Computed values

| compound | case | method | remark | result |
|---|---|---|---|---|
| sublimation Zr2(C6H15NSi)2(NMe2)4(s) → Zr2(C6H15NSi)2(NMe2)4(g) (C6H15NSi has SMILES CC(C)(C)[Si](C)(C)[N-2]) | molecular crystal, space group P21/c, 2 formula units per primitive cell | PBE0-D4//rev-vdW-DF2 | the same calculation in rev-vdW-DF2 missed its lab check on differences between like compounds | static sublimation energy (no vibrations) 124.9 kJ/mol; sublimation enthalpy at 298 K 121.7 kJ/mol; D4 dispersion part of the static sublimation energy 151.4 kJ/mol |
| solid Sn(Me)Cl3 | molecular crystal, space group Pna21 | r²SCAN+rVV10//rev-vdW-DF2 | the same calculation in rev-vdW-DF2 missed its lab check on differences between like compounds | static sublimation energy (no vibrations) 76.1 kJ/mol; sublimation enthalpy at 298 K 70.6 kJ/mol |
| solid Co(cod)(C5H5) | molecular crystal, space group P21/c, 4 formula units per primitive cell | r²SCAN+rVV10//rev-vdW-DF2 | the same calculation in rev-vdW-DF2 missed its lab check on differences between like compounds | static sublimation energy (no vibrations) 110.3 kJ/mol; sublimation enthalpy at 298 K 104.6 kJ/mol |
| solid C22H49N3Si3 (SMILES C[Si](C)(C)N(C(=NC1CCCCC1)N([Si](C)(C)C)[Si](C)(C)C)C1CCCCC1) | molecular crystal, space group P-1, 2 formula units per primitive cell | PBE0-D4//rev-vdW-DF2 | the same calculation in rev-vdW-DF2 missed its lab check on differences between like compounds | static sublimation energy (no vibrations) 116.8 kJ/mol; sublimation enthalpy at 298 K 114.2 kJ/mol; D4 dispersion part of the static sublimation energy 141.7 kJ/mol |
| solid Mn(C5H4tBu)2 | molecular crystal, space group P21/c, 2 formula units per primitive cell | PBE0-D4//rev-vdW-DF2 | the same calculation in rev-vdW-DF2 missed its lab check on differences between like compounds | static sublimation energy (no vibrations) 93.6 kJ/mol; sublimation enthalpy at 298 K (estimated as the static energy minus 2RT) 88.6 kJ/mol; D4 dispersion part of the static sublimation energy 111.4 kJ/mol |
| sublimation of crystalline Nb4F20 as intact molecules | molecular crystal, space group C2/m, 1 formula unit per primitive cell | r²SCAN+rVV10//rev-vdW-DF2 | the same calculation in rev-vdW-DF2 missed its lab check on differences between like compounds | static sublimation energy (no vibrations) 165.6 kJ/mol; sublimation enthalpy at 298 K 161.0 kJ/mol |
| sublimation of crystalline BeCl2 as intact molecules | chain structure, space group Ibam, 2 formula units per primitive cell | PBE0-D4//rev-vdW-DF2 | the same calculation in rev-vdW-DF2 missed its lab check on differences between like compounds | static sublimation energy (no vibrations) 138.9 kJ/mol; sublimation enthalpy at 298 K 135.8 kJ/mol; D4 dispersion part of the static sublimation energy 39.1 kJ/mol |
| solid Ti(C9H15N2)(C5H4tBu)Cl2 (C9H15N2 has SMILES CC(C)c1cc(C(C)C)[n-]n1) | molecular crystal, space group C2/c, 4 formula units per primitive cell | PBE0-D4//rev-vdW-DF2 | the same calculation in rev-vdW-DF2 missed its lab check on differences between like compounds | static sublimation energy (no vibrations) 118.9 kJ/mol; sublimation enthalpy at 298 K (estimated as the static energy minus 2RT) 114.0 kJ/mol; D4 dispersion part of the static sublimation energy 127.9 kJ/mol |
| sublimation 1/2 Ti2(C4H11N)4(NtBu)2Cl4(s) → TiC12Cl2H31N3(g) (C4H11N has SMILES CC(C)(C)N) | molecular crystal, space group P21/c, 2 formula units per primitive cell | PBE0-D4//rev-vdW-DF2 | the same calculation in rev-vdW-DF2 missed its lab check on differences between like compounds | static sublimation energy (no vibrations) 153.0 kJ/mol; sublimation enthalpy at 298 K (estimated as the static energy minus 2RT) 148.0 kJ/mol |
| solid Ni(C12H28NP2Se)2 (C12H28NP2Se has SMILES CC(C)P(N=P([Se-])(C(C)C)C(C)C)C(C)C) | molecular crystal, space group P21/c, 2 formula units per primitive cell | r²SCAN-D4//rev-vdW-DF2 | the same calculation in rev-vdW-DF2 missed its lab check on differences between like compounds | static sublimation energy (no vibrations) 173.5 kJ/mol; sublimation enthalpy at 298 K 170.8 kJ/mol; D4 dispersion part of the static sublimation energy 125.7 kJ/mol |
| sublimation Zr2(NMe2)8(s) → Zr2(NMe2)8(g) | molecular crystal, space group C2/c, 2 formula units per primitive cell, hypothetical packing copied from the Hf analogue | r²SCAN+rVV10//rev-vdW-DF2 | the same calculation in rev-vdW-DF2 missed its lab check on differences between like compounds | static sublimation energy (no vibrations) 153.8 kJ/mol; sublimation enthalpy at 298 K 150.9 kJ/mol |
| solid AsCl3 | molecular crystal, space group P212121, 4 formula units per primitive cell | PBE0-D4//rev-vdW-DF2 | the same calculation in rev-vdW-DF2 missed its lab check on differences between like compounds | static sublimation energy (no vibrations) 59.7 kJ/mol; sublimation enthalpy at 298 K 54.8 kJ/mol; D4 dispersion part of the static sublimation energy 62.7 kJ/mol |
| solid Ru(cod)(C6H4F2) (C6H4F2 has SMILES Fc1ccc(F)cc1) | molecular crystal, space group P212121, 4 formula units per primitive cell | rev-vdW-DF2 | this method missed its lab check on differences between like compounds; this functional's sublimation energies depend on the pseudopotentials | static sublimation energy (no vibrations) 105.0 kJ/mol; sublimation enthalpy at 298 K (estimated as the static energy minus 2RT) 100.0 kJ/mol; energy to separate the crystal into unrelaxed molecules 106.3 kJ/mol; energy change of a free molecule on relaxing from its shape in the crystal -1.3 kJ/mol |
| solid Zn(ptac)2(CH4O)2 (CH4O has SMILES CO) | molecular crystal, space group P-1, 1 formula unit per primitive cell | PBE0-D4//rev-vdW-DF2 | the same calculation in rev-vdW-DF2 missed its lab check on differences between like compounds | static sublimation energy (no vibrations) 164.5 kJ/mol; sublimation enthalpy at 298 K (estimated as the static energy minus 2RT) 159.5 kJ/mol; D4 dispersion part of the static sublimation energy 141.6 kJ/mol |
| crystal-to-vapor transition 1/3 Os3(CO)12 → OsC4O4 | molecular crystal, space group P21/c, 4 formula units per primitive cell | PBE0-D4//rev-vdW-DF2 | the same calculation in rev-vdW-DF2 missed its lab check on differences between like compounds | static sublimation energy (no vibrations) 212.4 kJ/mol; sublimation enthalpy at 298 K 206.2 kJ/mol |
| solid Zn(acac)2(py) | molecular crystal, space group P21/c, 4 formula units per primitive cell | r²SCAN-D4//rev-vdW-DF2 | the same calculation in rev-vdW-DF2 missed its lab check on differences between like compounds | static sublimation energy (no vibrations) 152.9 kJ/mol; sublimation enthalpy at 298 K (estimated as the static energy minus 2RT) 148.0 kJ/mol; D4 dispersion part of the static sublimation energy 83.8 kJ/mol |
| solid Ru(C18H30)(cod) (C18H30 has SMILES CCc1c(CC)c(CC)c(CC)c(CC)c1CC) | molecular crystal, space group P-1, 2 formula units per primitive cell | PBE0-D4//rev-vdW-DF2 | the same calculation in rev-vdW-DF2 missed its lab check on differences between like compounds | static sublimation energy (no vibrations) 119.7 kJ/mol; sublimation enthalpy at 298 K (estimated as the static energy minus 2RT) 114.7 kJ/mol; D4 dispersion part of the static sublimation energy 145.9 kJ/mol |
| sublimation 1/2 Cu2(C10H21N2)2(s) → CuC10H21N2(g) (C10H21N2 has SMILES CCC(C)N=C(C)[N-]C(C)CC) | molecular crystal, space group C2/c, 2 formula units per primitive cell, an ordered model of a disordered crystal | rev-vdW-DF2 | this method missed its lab check on differences between like compounds; the crystal's structure is less sure, from a coarse mesh; this functional's sublimation energies depend on the pseudopotentials | static sublimation energy (no vibrations) 286.5 kJ/mol; sublimation enthalpy at 298 K 280.9 kJ/mol |
| sublimation 1/2 Al2(C4H11N2)2(Me)4(s) → AlC6H17N2(g) (C4H11N2 has SMILES CC(C)(C)N[NH-]) | molecular crystal, space group Pca21, 4 formula units per primitive cell, hypothetical packing copied from the Ga analogue, an ordered model of a disordered crystal | r²SCAN-D4//rev-vdW-DF2 | the same calculation in rev-vdW-DF2 missed its lab check on differences between like compounds | static sublimation energy (no vibrations) 153.8 kJ/mol; sublimation enthalpy at 298 K (estimated as the static energy minus 2RT) 148.8 kJ/mol |
| sublimation 1/2 Ga2(OSiMe3)2Cl4(s) → GaC3Cl2H9OSi(g) | molecular crystal, space group P21/c, 2 formula units per primitive cell, hypothetical packing copied from the Al analogue | rev-vdW-DF2 | this method missed its lab check on differences between like compounds; this functional's sublimation energies depend on the pseudopotentials | static sublimation energy (no vibrations) 161.8 kJ/mol; sublimation enthalpy at 298 K 156.5 kJ/mol |
| solid Co(C6H12N3S2)3 (C6H12N3S2 has SMILES CN(C)C(=S)N=C([S-])N(C)C) | molecular crystal, space group Pca21, 4 formula units per primitive cell | r²SCAN+rVV10//rev-vdW-DF2 | the same calculation in rev-vdW-DF2 missed its lab check on differences between like compounds | static sublimation energy (no vibrations) 247.5 kJ/mol; sublimation enthalpy at 298 K 240.4 kJ/mol |
| solid W(C10H16Si)(CO)3 (C10H16Si has SMILES Cc1ccc([Si](C)(C)C)cc1) | molecular crystal, space group P21/c, 4 formula units per primitive cell, hypothetical packing copied from the Cr analogue | r²SCAN+rVV10//rev-vdW-DF2 | the same calculation in rev-vdW-DF2 missed its lab check on differences between like compounds | static sublimation energy (no vibrations) 133.0 kJ/mol; sublimation enthalpy at 298 K (estimated as the static energy minus 2RT) 128.1 kJ/mol |
| solid C12H28O4Si (SMILES CC(C)O[Si](OC(C)C)(OC(C)C)OC(C)C) | molecular crystal, space group I41/a, 2 formula units per primitive cell | PBE0-D4//rev-vdW-DF2 | the same calculation in rev-vdW-DF2 missed its lab check on differences between like compounds | static sublimation energy (no vibrations) 90.9 kJ/mol; sublimation enthalpy at 298 K 86.4 kJ/mol; D4 dispersion part of the static sublimation energy 105.4 kJ/mol |
| solid Os(C6H8)(C6H6) (C6H8 has SMILES C1=CCCC=C1) | molecular crystal, space group P212121, 4 formula units per primitive cell, hypothetical packing copied from the Ru analogue | rev-vdW-DF2 | this method missed its lab check on differences between like compounds; this functional's sublimation energies depend on the pseudopotentials | static sublimation energy (no vibrations) 102.9 kJ/mol; sublimation enthalpy at 298 K (estimated as the static energy minus 2RT) 97.9 kJ/mol; energy to separate the crystal into unrelaxed molecules 104.0 kJ/mol; energy change of a free molecule on relaxing from its shape in the crystal -1.1 kJ/mol |
| solid Cu(C7H11N2)2 (C7H11N2 has SMILES CC([NH-])=CC1=NCCC1) | molecular crystal, space group P-1, 2 formula units per primitive cell | PBE0-D4//rev-vdW-DF2 | the same calculation in rev-vdW-DF2 missed its lab check on differences between like compounds | static sublimation energy (no vibrations) 130.4 kJ/mol; sublimation enthalpy at 298 K 124.1 kJ/mol; D4 dispersion part of the static sublimation energy 143.8 kJ/mol |
| sublimation 1/2 Al2(C6H14NO)2(Me)4(s) → AlC8H20NO(g) (C6H14NO has SMILES CNCC(C)(C)C[O-]) | molecular crystal, space group P21/c, 2 formula units per primitive cell | PBE0-D4//rev-vdW-DF2 | the same calculation in rev-vdW-DF2 missed its lab check on differences between like compounds | static sublimation energy (no vibrations) 121.2 kJ/mol; sublimation enthalpy at 298 K (estimated as the static energy minus 2RT) 116.3 kJ/mol |
| solid Y(C11H20NO2)3 (C11H20NO2 has SMILES COCCN=C(C)C=C([O-])C(C)(C)C) | molecular crystal, space group P-1, 2 formula units per primitive cell, hypothetical packing copied from the Er analogue | r²SCAN-D4//rev-vdW-DF2 | the same calculation in rev-vdW-DF2 missed its lab check on differences between like compounds | static sublimation energy (no vibrations) 160.0 kJ/mol; sublimation enthalpy at 298 K (estimated as the static energy minus 2RT) 155.0 kJ/mol; D4 dispersion part of the static sublimation energy 119.6 kJ/mol |
| solid C3H6F5NOSi (SMILES C[N+]1(C)O[Si-]1(F)(F)C(F)(F)F) | molecular crystal, space group Pnma, 4 formula units per primitive cell | rev-vdW-DF2 | this method missed its lab check on differences between like compounds; the molecule's bonding changes as it leaves the crystal; this functional's sublimation energies depend on the pseudopotentials | static sublimation energy (no vibrations) 72.5 kJ/mol; sublimation enthalpy at 298 K 67.4 kJ/mol; energy to separate the crystal into unrelaxed molecules 78.3 kJ/mol; energy change of a free molecule on relaxing from its shape in the crystal -5.8 kJ/mol |
| solid C2H8Br2Si2 (SMILES Br[SiH2]CC[SiH2]Br) | molecular crystal, space group Pbca, 4 formula units per primitive cell | PBE0-D4//rev-vdW-DF2 | the same calculation in rev-vdW-DF2 missed its lab check on differences between like compounds | static sublimation energy (no vibrations) 81.3 kJ/mol; sublimation enthalpy at 298 K 76.6 kJ/mol; D4 dispersion part of the static sublimation energy 80.8 kJ/mol |
| the sublimation Pr(C2H12B2N)3(s) → Pr(C2H12B2N)3(g) (C2H12B2N has SMILES [BH3-][N+]([BH3-])(C)C) | chain structure, space group P21/c, 4 formula units per primitive cell | r²SCAN-D4//rev-vdW-DF2 | the same calculation in rev-vdW-DF2 missed its lab check on differences between like compounds | static sublimation energy (no vibrations) 204.8 kJ/mol; sublimation enthalpy at 298 K (estimated as the static energy minus 2RT) 199.8 kJ/mol; D4 dispersion part of the static sublimation energy 67.2 kJ/mol |
| solid Cu(C8H13N2)2 (C8H13N2 has SMILES CN=C(C)C=C1CCC[N-]1) | molecular crystal, space group Pbca, 8 formula units per primitive cell, an ordered model of a disordered crystal | r²SCAN+rVV10//rev-vdW-DF2 | the same calculation in rev-vdW-DF2 missed its lab check on differences between like compounds | static sublimation energy (no vibrations) 151.1 kJ/mol; sublimation enthalpy at 298 K (estimated as the static energy minus 2RT) 146.1 kJ/mol |
| crystal-to-vapor transition 1/2 Nb2Cl10 → NbCl5 | molecular crystal, space group P21/c, 2 formula units per primitive cell | PBE0-D4//rev-vdW-DF2 | the same calculation in rev-vdW-DF2 missed its lab check on differences between like compounds | static sublimation energy (no vibrations) 75.3 kJ/mol; sublimation enthalpy at 298 K 70.5 kJ/mol |